First-principles data

| crystal | space group | case | method | remark | result |
|---|---|---|---|---|---|
| 2×1-reconstructed (100) face of silicon with one hydrogen atom chemisorbed on every dimer atom | - | band of the rock of CH3 bonded to C (mixed with the Hf-N stretch of N bonded to two C and Hf; rock of CH2 bonded to C and N; the lower in wavenumber of 2 such; one mode per cell) at the reacting site after the step Si-H* + Hf(NEt2)4 → Si-Hf(NEt2)3* + HNEt2, A$_{cell}$ = 1.2 nm² | r2SCAN+rVV10 | not checked against measurements; the product may have lower forms | out-of-plane IR intensity per cell 0.0 km/mol |
| hydroxylated anatase TiO$_2$(001), OH_t density = 4.7 nm⁻² (t = terminal) | - | reaction O-H* + Ti(OEt)4 → O-Ti(OEt)3* + EtOH (first ligand exchange), lateral cell area of 1.28 nm² | ωB97M-V//r2SCAN+rVV10 | r2SCAN+rVV10 missed its lab check on barriers; no saddle was found; other bonds change too; the barrier from the intact adsorbed state is unknown; the path ends above the lowest product, and the step's own rise may be far lower; the path is probably at a poor site | overall kinetic barrier for reaction and desorption (largest cumulative climb between any state and a later one) 0.61 eV |
| SiFI2/MoSi2(110) (tetragonal phase, Mo/Si-terminated) | - | - | optB88-vdW//rev-vdW-DF2 | the same calculation in rev-vdW-DF2 missed its lab check | E$_f$ (vs. HF(g), SiH$_4$(g), HI(g), H$_2$(g)) -5.25 eV |
| TaSi2 | P6222 | free-standing 0.65 nm diameter [0001] nanowire, 15 atoms per repeat, as Ta5Si10, 300 K, current along the wire | r2SCAN | not checked against measurements; partly reconstructed from the ideal cut | ballistic Landauer conductance 2.00 G₀; conductance per unit cross-section in the ballistic limit 0.469 ×10¹⁵ S/m²; ballistic conductance per area normalized to the bulk value 1.41; conductivity normalised by its bulk value at the same constant τ 1.01 |
| perovskite BaTiO3 with 1 Mg for Ti and 1 W for Ti in 8 formula units | - | lowest arrangement found, stress-free, space group Cm | PBEsol | not checked against measurements | lowest zone-centre optical mode frequency (40-atom cell, LO–TO splitting neglected) 84 cm⁻¹; Gamma-point frequency of the top optical branch (40-atom cell, nonanalytic term omitted) 823 cm⁻¹ |
| Hf on Si's site near the interface of orthorhombic Hf0.5Zr0.5O2(100) on amorphous SiO2 | - | 2.1 Å into the amorphous SiO2 from interface 2, at a site bonded to 4 O | HSE06 | one site in one model; a metastable level; includes a wider rearrangement of the stack; involves a charge at which the stack's own anions bond to each other; not converged with the cell's size; its depth differs with its charge; this method missed its lab check | Fermi level above the amorphous SiO$_2$ VBM at which charge states +3 and +2 have equal formation energy 1.76 eV; E$_{CBM}$(a-SiO$_2$) − ε(+3/+2) 5.71 eV; position of the +2/+1 level above the valence-band top of orthorhombic Hf$_{0.5}$Zr$_{0.5}$O$_2$ 1.85 eV; thermodynamic (+2/+1) charge-state transition level below the CB minimum of orthorhombic-phase Hf$_{0.5}$Zr$_{0.5}$O$_2$ 3.72 eV; Fermi level above the amorphous SiO$_2$ VBM at which charge states +2 and +1 have equal formation energy 2.35 eV; E$_{CBM}$(a-SiO$_2$) − ε(+2/+1) 5.12 eV |
| the gas-phase dissociative ionization e⁻ + W(CO)4(NMe3) → W(CO)3(NMe3) + CO⁺ + 2 e⁻ | - | - | r2SCAN-D4//ωB97X-D3(BJ) | not checked against measurements | thermochemical threshold E$_{th}$(0 K) 15.84 eV |
| a shorted capacitor of tetragonal (P4mm) KNbO3 (001) between V(001) electrodes | - | 16 cation planes thick, ending in NbO2 below and KO above, bcc V strained to fit the film, abrupt single-domain model, polarized away from the top interface, reached by spontaneous reversal from the opposite polarity | r2SCAN+rVV10 | not checked against measurements; the electrode is strained by up to 5.8%; carriers spilled into the film in r2SCAN+rVV10, so barriers and fields reflect a pinned band edge, not the interface | zero-field out-of-plane polarisation of the structure at the centre of the film 38.7 μC/cm² |
| non-crystalline In–Ga–Zn oxide with [In]:[Ga]:[Zn] = 3:2:1 | - | Ga atom (bonded to 4 O; 2.65 Å from the defect) at an O vacancy (charge +2; the missing O was bonded to 1 In, 2 Ga and 1 Zn; nearest metals In at 2.3 Å, Zn at 2.4 Å, Ga at 2.6 Å, Ga at 2.7 Å and Ga at 3.1 Å) | r2SCAN | such values missed their lab check; a learned potential made the glass | ⁷¹Ga C_Q -21.4 MHz; quadrupolar asymmetry parameter η$_Q$ 0.76 |
| the transition state of the gas-phase insertion Pt(MeCp)(CH3)3 + SiF2 → Pt(SiF2CH3)(MeCp)(CH3)2 | - | singlet path | ωB97X-D3(BJ) | - | bond-breaking Pt···C distance 2.21 Å; Mayer bond index of the breaking Pt···C bond 0.67; d(Pt–Si) of the forming bond 2.46 Å; Pt–Si Mayer bond order (forming bond) 0.74; d(Si–C) of the forming bond 2.69 Å; Si–C Mayer bond order (forming bond) 0.26 |
| Si–Si bond scission in SiHF$_2$-SiH$_3$ (Si cluster model) by aqueous F⁻ in the presence of NH$_4$⁺ | - | 3 more waters included explicitly, 1 mol dm⁻³ etchant with its components already associated, proceeds associatively | ωB97M-V/SMD//B3LYP-D4 | this method missed its lab check; in ωB97M-V/SMD it lies below a neighboring minimum, so is no barrier from that side | Gibbs free energy change at 25 °C from the separated reactants to the third transition state (2 H transfers) 30.0 kJ/mol |
| α-cristobalite SiO2(101) with 4.9 single silanols per nm² | - | band of the rock of NH2 bonded to Hf (one mode per cell) at the reacting site after the step O-HfCl3* + NH3 → O-HfCl2(NH2)* + HCl (earlier: HfCl4 binds at O-H and loses Cl as HCl), 1.6 nm² cell | PBEsol | not checked against measurements; another conformer than in r2SCAN+rVV10; the product may have lower forms; rough, from few k-points | IR intensity per cell summed over both in-plane directions 68 km/mol |
| non-crystalline In–Ga–Zn oxide with [In]:[Ga]:[Zn] = 2:3:1 | - | O atom (bonded to 2 Ga at 1.80 to 1.81 Å), pristine, quenched model 5 | HSE06 on r2SCAN geometries | such values missed their lab check; a learned potential made the glass | oxygen-17 quadrupolar coupling C_Q -5.06 MHz |
| isolated Ni atom adsorbed at the B-type ledge of Pd(111) (triangular microfacet geometry) | - | - | transition-state theory on RPBE with PBEsol's prefactor | the same calculation in r2SCAN+rVV10 missed its lab check on barriers; the slab's magnetism may be an artefact | step-edge diffusion hop rate per path along the lower side of the step at 25 °C 6.3e+06 s⁻¹; step-edge diffusion hop rate per path along the lower side of the step at 100 °C 8.4e+07 s⁻¹; step-edge diffusion hop rate per path along the lower side of the step at 250 °C 1.6e+09 s⁻¹; step-edge diffusion hop rate per path along the lower side of the step at 400 °C 8.1e+09 s⁻¹ |
| polar Pca2₁ phase of Hf$_{0.5}$Zr$_{0.5}$O$_2$ with 3.12 cat.% Al and H on 1.56% of anion sites | - | σ = 0, Zr$_{16}$Hf$_{15}$AlO$_{63}$H SQS (one configuration), homogeneous P reversal through Pbcm, O anions traversing the metal planes | r2SCAN+rVV10 | - | volume per cation site at the transition state 32.39 Å^3; calculated E$_{gap}$ (at the transition state) 4.5 eV |
| an O vacancy near the interface of Hf0.5Zr0.5O2/SiO2 on Si(001) | - | 0.9 Å into the amorphous SiO2 from interface 2, the first interface of SiO2 with Hf0.5Zr0.5O2, at a site bonded to 1 Si + 1 Zr | HISS | one site in one model; includes a wider rearrangement of the stack; the same calculation in HSE06 missed its lab check | Hubbard U of the defect level, U_eff, with q = +1 as the middle charge state -3.68 eV |
| amorphous ternary oxide containing indium and zinc in a mole ratio of 5 to 1 | - | In atom (bonded to 5 O; 3.93 Å from the defect) at an O vacancy holding two H (charge +2; as one H on metal and a hydroxyl; the missing O was bonded to 2 In and 1 Zn; nearest metals Zn at 1.9 Å, In at 2.3 Å, In at 2.5 Å, Zn at 2.7 Å and In at 3.4 Å) | LAK on r2SCAN geometries | such values missed their lab check, which had only other elements; a learned potential made the glass; the sign means little, as η is near 1 | ¹¹⁵In nuclear quadrupole coupling constant (C_Q) -210 MHz |
| bare hexagonal La2O3(0001) | - | ordered monolayer of the thiol C10H5F17S (R-SH → RS* + H*, R = 1H,1H,2H,2H-perfluorodecyl, H* on a surface anion), 2.99 molecules per nm², 2 per cell | optB88-vdW on rev-vdW-DF2 geometries | this kind of calculation missed its lab check; such changes were mostly too negative; includes a rearrangement of the surface | work function shift ΔΦ on coating (vacuum-level step, excluding band bending) 1.19 eV |
| otherwise H-covered Si(001)-2×1 | - | reaction I* + H* → HI(g) (recombinative desorption) at neighbouring atoms of two dimers in one row (Si-I and Ge-H), 2.36 nm² cell | HSE06-D3(BJ)//r2SCAN+rVV10 | its k-points omit Γ, so the gap may be too wide | calculated thin-slab band gap including surface states before the reaction 2.40 eV; vacuum-referenced highest occupied level of the unreacted slab -5.72 eV; pre-reaction slab LUMO (vs. vacuum) -3.31 eV; calculated thin-slab band gap with surface states for the product surface after any gaseous product has desorbed 1.42 eV; position of the slab's highest filled level on the vacuum scale following the reaction and release of any volatile product -5.29 eV; energy of the slab's lowest unoccupied state relative to the vacuum level after reaction and removal of any gas-phase product -3.88 eV |
| polar Pca2₁ HfO$_2$ containing Gd on 6.25% of cation sites together with compensating O-site vacancies on 1.56% of O sites | - | ε = +2% (biaxial), (001) film, Hf$_{30}$Gd$_2$O$_{63}$ SQS supercell, uniform P reversal, spacer and polar layers trading places | r2SCAN+rVV10 | this method missed its lab check; the path passes a structure below both polar states; probably an upper bound; real films switch at far lower fields | ideal coercive field from the steepest point of the switching energy profile, forward 20.5 MV/cm; intrinsic switching field from the maximum slope of the energy path, backward 26.9 MV/cm |
| wurtzite GaN | P6$_3$mc, no. 186 | gallium-site boron paired with the fluorine interstitial, Q = 0, S = 1/2, point group ~Cs | r2SCAN on HSE06 geometries | - | net unpaired spin on all boron atoms combined 0.01 electrons; net unpaired spin on all fluorine atoms combined 0.06 electrons; net unpaired spin on all gallium atoms combined 0.00 electrons; net unpaired spin on all nitrogen atoms combined 0.92 electrons |
| cassiterite (SnO$_2$) | - | tin-site antimony paired with a tin vacancy defect, lowest-energy configuration for each charge state | DD-r2SCAN | not checked against measurements | ε(3-/2-) − E$_v$ 2.84 eV; pressure coefficient of the (-2/-3) transition level relative to the valence band maximum 8 meV/GPa; pressure coefficient of E$_C$ − ε(-2/-3) 46 meV/GPa |
| Ga atom occupying an W site in amorphous W$_2$C | - | avg. over sites | r2SCAN | a learned potential made the glass | Ga Bader charge 0.33 e; V$_{Bader}$(Ga) 12.3 Å^3; magnetic moment of the gallium atom, m(Ga) 0 μB; shortest Ga–X distance (X = any atom) 2.25 Å |
| H$_3$O⁺-assisted Si–O bond cleavage by HF in the low-k organosilicate cluster model Si(CH$_3$)$_2$(OH)-OSiH$_3$ in aqueous solution | - | direct mechanism with no adduct intermediate, 3 additional explicit waters, preformed etchant complex at 1 mol/L | r2SCAN-D4/SMD//B3LYP-D4 | this method missed its lab check | log₁₀(k$_{TST}$/s⁻¹) per bond (25 °C, [preassociated etchant] = 1 M) -2.2 |